Relaxed structures from a DFT study of S on C's site at the Lomer edge dislocation in C (Fd-3m)

They can include metastable forms and reference structures, such as a clean host or a free molecule. Learned potentials proposed many of the starting structures, and made any amorphous part.

The defect in the dipole's cell (C559S, charge +1, net moment 1 μB), relaxed in r2SCAN:
560
Lattice="12.608 -12.6352 -1.2587 12.6073 12.6352 1.2585 0 0 10.0687" pbc="T T T"
C 12.619 -11.268 0.001
C 13.987 -10.377 0
C 11.48 -10.33 0.002
C 12.908 -7.665 0
C 15.445 -7.685 -0.001
C 7.974 -7.574 -0.001
C 10.434 -7.634 0
C 11.684 -6.76 0
C 14.187 -6.769 0
C 16.751 -6.778 0
C 9.221 -6.744 0
C 5.483 -4.234 0
C 7.96 -4.234 0
C 10.391 -4.135 0
C 12.852 -4.071 0.001
C 15.392 -4.033 0.002
C 17.999 -3.972 0.003
C 20.667 -3.979 0.007
C 6.722 -3.435 0
C 4.314 -3.306 0
C 9.129 -3.306 0
C 11.545 -3.19 0
C 14.04 -3.145 0.001
C 16.609 -3.076 0.002
C 22.053 -3.082 0.004
C 5.924 -0.849 0
C 7.519 -0.849 0
C 1 -0.469 0
C 3.504 -0.544 0
C 9.938 -0.544 0
C 12.442 -0.468 0.001
C 14.957 -0.412 0.004
C 23.699 -0.415 0.003
C 17.505 -0.276 0.007
C 21.146 -0.281 0.01
C 19.342 -3.053 0.091
C 12.478 -12.157 1.259
C 14.069 -9.482 1.258
C 11.565 -9.44 1.259
C 12.869 -8.561 1.259
C 15.414 -8.598 1.258
C 10.4 -8.504 1.258
C 6.722 -5.904 1.258
C 9.22 -5.898 1.258
C 11.681 -5.877 1.259
C 14.183 -5.862 1.259
C 16.746 -5.85 1.259
C 19.331 -5.844 1.258
C 5.47 -5.07 1.258
C 7.973 -5.07 1.258
C 10.43 -5.005 1.258
C 12.899 -4.968 1.259
C 15.435 -4.944 1.26
C 18.026 -4.904 1.263
C 6.722 -2.626 1.258
C 4.38 -2.439 1.258
C 9.063 -2.44 1.258
C 11.456 -2.297 1.259
C 13.958 -2.251 1.26
C 16.551 -2.18 1.262
C 22.109 -2.182 1.263
C 19.335 -2.075 1.287
C 5.637 -1.676 1.258
C 7.806 -1.676 1.258
C 3.321 -1.433 1.259
C 10.121 -1.433 1.258
C 12.588 -1.357 1.259
C 15.11 -1.302 1.261
C 23.548 -1.303 1.261
C 17.718 -1.176 1.257
C 20.938 -1.179 1.26
C 5.171 1.191 1.258
C 8.271 1.191 1.258
C 2.541 1.313 1.258
C 10.902 1.314 1.259
C 13.431 1.368 1.26
C 15.898 1.447 1.264
C 22.757 1.444 1.263
C 18.239 1.666 1.255
C 20.417 1.665 1.255
C 6.721 2.076 1.258
C 3.979 2.188 1.258
C 9.464 2.187 1.258
C 12.063 2.259 1.259
C 14.569 2.307 1.262
C 16.977 2.436 1.258
C 21.68 2.435 1.257
C 19.329 2.614 1.254
C 5.426 4.91 1.258
C 8.017 4.909 1.258
C 10.607 4.949 1.258
C 13.143 4.97 1.258
C 15.616 5.002 1.258
C 18.077 5.062 1.258
C 6.722 5.852 1.258
C 9.302 5.856 1.259
C 11.865 5.865 1.258
C 14.367 5.876 1.258
C 16.83 5.891 1.258
C 19.329 5.896 1.258
C 15.66 8.501 1.259
C 10.662 8.6 1.261
C 13.2 8.563 1.259
C 14.505 9.445 1.259
C 12.012 9.489 1.26
C 12.616 -11.27 2.516
C 13.986 -10.377 2.516
C 11.477 -10.333 2.516
C 12.908 -7.665 2.517
C 15.445 -7.685 2.517
C 7.974 -7.574 2.517
C 10.434 -7.634 2.517
C 11.684 -6.76 2.517
C 14.187 -6.769 2.517
C 16.75 -6.779 2.517
C 9.221 -6.745 2.517
C 5.483 -4.234 2.517
C 7.961 -4.234 2.517
C 10.393 -4.134 2.517
C 12.857 -4.071 2.517
C 15.401 -4.032 2.518
C 18.009 -3.966 2.519
C 20.653 -3.968 2.52
C 6.722 -3.435 2.517
C 4.313 -3.306 2.517
C 9.131 -3.306 2.517
C 11.549 -3.191 2.517
C 14.051 -3.147 2.517
C 16.633 -3.085 2.518
C 22.027 -3.087 2.519
C 19.331 -2.993 2.532
C 5.923 -0.848 2.517
C 7.52 -0.849 2.517
C 0.993 -0.47 2.518
C 3.502 -0.544 2.517
C 9.941 -0.545 2.517
C 12.45 -0.47 2.517
C 14.98 -0.419 2.519
C 23.678 -0.42 2.518
C 17.586 -0.308 2.518
C 21.073 -0.308 2.519
C 5.003 0.313 2.517
C 8.44 0.313 2.517
C 2.4 0.428 2.517
C 11.043 0.428 2.517
C 13.572 0.479 2.518
C 16.082 0.553 2.519
C 22.575 0.552 2.519
C 18.524 0.84 2.514
C 20.133 0.839 2.515
C 6.721 3.002 2.517
C 4.044 3.093 2.517
C 9.399 3.092 2.517
C 11.982 3.153 2.517
C 14.485 3.196 2.518
C 16.915 3.301 2.517
C 21.743 3.301 2.516
C 19.329 3.425 2.515
C 5.41 3.975 2.517
C 8.033 3.975 2.517
C 10.637 4.037 2.517
C 13.181 4.075 2.518
C 15.651 4.132 2.517
C 18.089 4.225 2.516
C 20.569 4.225 2.516
C 16.831 6.738 2.517
C 9.307 6.782 2.519
C 11.869 6.772 2.518
C 14.37 6.758 2.517
C 15.621 7.63 2.517
C 8.029 7.727 2.524
C 10.618 7.689 2.519
C 13.152 7.667 2.518
C 14.595 10.338 2.517
C 12.093 10.384 2.519
C 13.462 11.278 2.518
C 12.478 -12.157 3.774
C 14.069 -9.482 3.775
C 11.565 -9.44 3.774
C 12.869 -8.561 3.774
C 15.414 -8.598 3.775
C 10.4 -8.504 3.775
C 6.722 -5.904 3.775
C 9.22 -5.898 3.775
C 11.682 -5.877 3.775
C 14.185 -5.862 3.775
C 16.748 -5.85 3.775
C 19.33 -5.842 3.775
C 5.47 -5.07 3.775
C 7.973 -5.07 3.775
C 10.431 -5.005 3.775
C 12.901 -4.967 3.775
C 15.437 -4.944 3.775
C 18.03 -4.901 3.775
C 6.722 -2.626 3.775
C 4.379 -2.439 3.775
C 9.064 -2.439 3.775
C 11.459 -2.297 3.775
C 13.965 -2.252 3.775
C 16.567 -2.181 3.775
C 22.093 -2.182 3.775
C 19.331 -2.069 3.775
C 5.637 -1.676 3.775
C 7.806 -1.676 3.775
C 3.32 -1.433 3.775
C 10.123 -1.433 3.775
C 12.593 -1.358 3.775
C 15.123 -1.305 3.775
C 23.536 -1.306 3.775
C 17.754 -1.185 3.775
C 20.904 -1.187 3.775
C 5.171 1.191 3.775
C 8.272 1.191 3.775
C 2.54 1.313 3.775
C 10.903 1.313 3.775
C 13.435 1.366 3.775
C 15.91 1.438 3.775
C 22.748 1.438 3.775
C 18.241 1.668 3.775
C 20.417 1.668 3.775
C 6.721 2.076 3.775
C 3.979 2.188 3.775
C 9.464 2.187 3.775
C 12.065 2.258 3.775
C 14.574 2.303 3.775
C 16.98 2.435 3.775
C 21.678 2.434 3.775
C 19.329 2.617 3.775
C 5.426 4.909 3.775
C 8.017 4.908 3.775
C 10.607 4.949 3.776
C 13.143 4.97 3.775
C 15.617 5.001 3.775
C 18.077 5.061 3.775
C 6.722 5.851 3.776
C 9.302 5.854 3.776
C 11.865 5.865 3.776
C 14.368 5.875 3.775
C 16.83 5.89 3.775
C 19.329 5.895 3.775
C 15.658 8.501 3.775
C 10.652 8.602 3.777
C 13.195 8.564 3.776
C 14.501 9.444 3.776
C 12.001 9.488 3.776
C 12.619 -11.268 5.032
C 13.987 -10.377 5.033
C 11.48 -10.33 5.031
C 12.908 -7.665 5.033
C 15.445 -7.686 5.033
C 7.974 -7.574 5.034
C 10.434 -7.634 5.033
C 11.684 -6.76 5.033
C 14.187 -6.77 5.033
C 16.75 -6.779 5.033
C 9.221 -6.745 5.034
C 5.483 -4.234 5.034
C 7.961 -4.234 5.034
C 10.393 -4.134 5.033
C 12.857 -4.071 5.033
C 15.4 -4.032 5.032
C 18.009 -3.966 5.031
C 20.653 -3.968 5.03
C 6.722 -3.435 5.034
C 4.313 -3.306 5.034
C 9.131 -3.306 5.034
C 11.549 -3.191 5.033
C 14.051 -3.147 5.033
C 16.633 -3.085 5.032
C 22.027 -3.087 5.031
C 19.331 -2.993 5.018
C 5.923 -0.848 5.034
C 7.52 -0.849 5.034
C 0.993 -0.47 5.033
C 3.502 -0.544 5.034
C 9.941 -0.545 5.033
C 12.45 -0.47 5.033
C 14.98 -0.419 5.032
C 23.678 -0.42 5.032
C 17.586 -0.308 5.032
C 21.073 -0.308 5.031
C 5.003 0.313 5.034
C 8.44 0.313 5.034
C 2.4 0.428 5.033
C 11.043 0.428 5.033
C 13.572 0.479 5.033
C 16.082 0.553 5.032
C 22.575 0.552 5.032
C 18.524 0.84 5.036
C 20.133 0.839 5.036
C 6.721 3.002 5.034
C 4.044 3.092 5.034
C 9.399 3.092 5.034
C 11.982 3.153 5.033
C 14.486 3.196 5.032
C 16.915 3.301 5.034
C 21.743 3.301 5.034
C 19.329 3.425 5.035
C 5.41 3.975 5.034
C 8.033 3.974 5.034
C 10.637 4.036 5.034
C 13.182 4.074 5.033
C 15.651 4.132 5.034
C 18.089 4.225 5.034
C 20.569 4.225 5.034
C 16.831 6.738 5.034
C 9.305 6.784 5.034
C 11.867 6.773 5.034
C 14.369 6.758 5.034
C 15.62 7.63 5.034
C 8.023 7.733 5.034
C 10.615 7.69 5.034
C 13.15 7.667 5.034
C 14.592 10.338 5.034
C 12.086 10.383 5.034
C 13.458 11.277 5.034
C 12.485 -12.156 6.29
C 14.069 -9.482 6.292
C 11.565 -9.44 6.292
C 12.87 -8.561 6.292
C 15.414 -8.598 6.292
C 10.401 -8.503 6.292
C 6.722 -5.904 6.292
C 9.22 -5.897 6.292
C 11.681 -5.877 6.292
C 14.183 -5.862 6.292
C 16.746 -5.85 6.291
C 19.331 -5.844 6.292
C 5.47 -5.07 6.292
C 7.973 -5.07 6.292
C 10.43 -5.005 6.292
C 12.899 -4.968 6.291
C 15.434 -4.944 6.291
C 18.026 -4.904 6.287
C 6.722 -2.626 6.292
C 4.38 -2.439 6.292
C 9.063 -2.44 6.292
C 11.456 -2.297 6.292
C 13.958 -2.251 6.29
C 16.551 -2.18 6.288
C 22.109 -2.182 6.287
C 19.334 -2.075 6.263
C 5.637 -1.676 6.292
C 7.806 -1.676 6.292
C 3.321 -1.433 6.292
C 10.121 -1.433 6.292
C 12.588 -1.357 6.291
C 15.11 -1.302 6.289
C 23.548 -1.303 6.289
C 17.719 -1.177 6.294
C 20.938 -1.179 6.29
C 5.171 1.191 6.292
C 8.271 1.191 6.292
C 2.541 1.313 6.292
C 10.902 1.313 6.292
C 13.431 1.368 6.29
C 15.898 1.447 6.286
C 22.757 1.444 6.287
C 18.239 1.666 6.295
C 20.417 1.665 6.295
C 6.721 2.076 6.292
C 3.979 2.188 6.292
C 9.464 2.187 6.292
C 12.063 2.259 6.291
C 14.57 2.307 6.289
C 16.977 2.436 6.293
C 21.68 2.435 6.293
C 19.329 2.614 6.296
C 5.426 4.909 6.292
C 8.017 4.908 6.292
C 10.607 4.948 6.292
C 13.143 4.97 6.292
C 15.616 5.002 6.292
C 18.077 5.062 6.292
C 6.722 5.851 6.292
C 9.303 5.854 6.291
C 11.865 5.865 6.292
C 14.367 5.876 6.292
C 16.83 5.891 6.292
C 19.329 5.896 6.292
C 15.658 8.501 6.292
C 10.652 8.602 6.291
C 13.195 8.564 6.292
C 14.501 9.444 6.292
C 12.001 9.488 6.291
C 12.852 -4.071 7.549
C 15.392 -4.033 7.548
C 17.999 -3.972 7.547
C 20.667 -3.979 7.543
C 14.04 -3.145 7.549
C 16.609 -3.076 7.548
C 19.341 -3.054 7.459
C 22.053 -3.081 7.546
C 1 -0.469 7.55
C 12.442 -0.468 7.55
C 14.957 -0.413 7.546
C 23.699 -0.415 7.547
C 17.505 -0.276 7.543
C 21.146 -0.281 7.54
C 13.565 0.481 7.549
C 16.056 0.57 7.538
C 22.597 0.564 7.541
C 14.485 3.197 7.55
C 9.307 6.782 7.549
C 11.869 6.772 7.55
C 8.029 7.727 7.544
C 10.618 7.689 7.549
C 13.152 7.667 7.55
C 12.093 10.383 7.549
C 13.462 11.278 7.55
C 12.62 -11.268 7.551
C 13.988 -10.377 7.551
C 11.481 -10.33 7.551
C 12.908 -7.665 7.551
C 15.445 -7.685 7.551
C 7.974 -7.573 7.551
C 10.435 -7.634 7.551
C 11.684 -6.759 7.551
C 14.187 -6.769 7.551
C 16.751 -6.778 7.551
C 9.221 -6.744 7.551
C 5.483 -4.234 7.551
C 7.96 -4.234 7.551
C 10.391 -4.135 7.55
C 6.722 -3.435 7.551
C 4.314 -3.306 7.551
C 9.129 -3.306 7.551
C 11.545 -3.19 7.55
C 5.924 -0.849 7.551
C 7.519 -0.849 7.551
C 3.504 -0.544 7.551
C 9.938 -0.544 7.551
C 5.003 0.312 7.551
C 8.44 0.312 7.551
C 2.402 0.428 7.551
C 11.04 0.428 7.55
C 18.507 0.835 7.559
C 20.147 0.834 7.559
C 6.721 3.002 7.551
C 4.044 3.093 7.551
C 9.399 3.092 7.551
C 11.981 3.153 7.551
C 16.914 3.303 7.551
C 21.744 3.302 7.551
C 19.329 3.426 7.552
C 5.41 3.975 7.551
C 8.033 3.974 7.551
C 10.637 4.037 7.551
C 13.181 4.075 7.55
C 15.65 4.133 7.551
C 18.088 4.226 7.551
C 20.57 4.226 7.551
C 16.831 6.738 7.551
C 14.37 6.758 7.55
C 15.621 7.63 7.55
C 14.595 10.338 7.55
C 12.485 -12.156 8.811
C 14.069 -9.482 8.81
C 11.565 -9.44 8.81
C 12.87 -8.561 8.81
C 15.414 -8.598 8.81
C 10.401 -8.503 8.81
C 6.722 -5.904 8.81
C 9.22 -5.897 8.81
C 11.681 -5.877 8.81
C 14.183 -5.861 8.809
C 16.746 -5.848 8.809
C 19.331 -5.843 8.809
C 5.47 -5.07 8.81
C 7.973 -5.07 8.81
C 10.43 -5.005 8.81
C 12.899 -4.967 8.809
C 15.434 -4.942 8.809
C 18.032 -4.9 8.809
C 6.722 -2.626 8.81
C 4.382 -2.44 8.81
C 9.061 -2.44 8.809
C 11.447 -2.297 8.809
C 13.928 -2.249 8.809
C 16.46 -2.169 8.809
C 22.199 -2.176 8.809
S 19.37 -1.881 8.809
C 5.638 -1.676 8.81
C 7.805 -1.676 8.81
C 3.325 -1.433 8.81
C 10.118 -1.433 8.809
C 12.575 -1.357 8.809
C 15.063 -1.302 8.809
C 23.59 -1.305 8.809
C 17.456 -1.091 8.809
C 21.166 -1.121 8.809
C 5.171 1.191 8.81
C 8.271 1.191 8.81
C 2.542 1.313 8.81
C 10.901 1.314 8.81
C 13.43 1.368 8.81
C 15.897 1.448 8.81
C 22.758 1.445 8.809
C 18.238 1.67 8.81
C 20.418 1.668 8.809
C 6.721 2.076 8.81
C 3.979 2.188 8.81
C 9.464 2.187 8.81
C 12.063 2.259 8.81
C 14.569 2.307 8.809
C 16.975 2.438 8.809
C 21.681 2.437 8.809
C 19.329 2.617 8.809
C 5.426 4.909 8.81
C 8.017 4.909 8.81
C 10.607 4.949 8.81
C 13.143 4.97 8.809
C 15.616 5.002 8.809
C 18.076 5.062 8.809
C 6.722 5.851 8.809
C 9.302 5.856 8.809
C 11.865 5.865 8.809
C 14.367 5.876 8.809
C 16.83 5.891 8.809
C 19.329 5.896 8.809
C 15.66 8.501 8.809
C 10.662 8.6 8.806
C 13.2 8.563 8.808
C 14.505 9.445 8.809
C 12.012 9.489 8.808
C 5.003 0.312 10.068
C 8.44 0.312 10.068
C 2.402 0.428 10.069
C 11.04 0.428 10.069
C 13.564 0.481 10.07
C 16.056 0.57 10.081
C 22.597 0.564 10.078
C 18.507 0.835 10.06
C 20.147 0.834 10.06
C 6.722 3.002 10.068
C 4.044 3.093 10.068
C 9.399 3.092 10.068
C 11.981 3.153 10.068
C 14.485 3.197 10.069
C 16.914 3.303 10.068
C 21.744 3.302 10.068
C 19.329 3.426 10.067
C 5.41 3.975 10.068
C 8.033 3.975 10.068
C 10.637 4.037 10.068
C 13.181 4.075 10.069
C 15.65 4.133 10.068
C 18.088 4.226 10.068
C 20.57 4.226 10.068
C 16.831 6.738 10.068
C 9.307 6.785 10.068
C 11.869 6.773 10.068
C 14.37 6.758 10.068
C 15.621 7.631 10.068
C 8.023 7.731 10.068
C 10.618 7.691 10.068
C 13.152 7.668 10.068
C 14.602 10.338 10.068
C 12.12 10.385 10.068
C 13.473 11.277 10.068
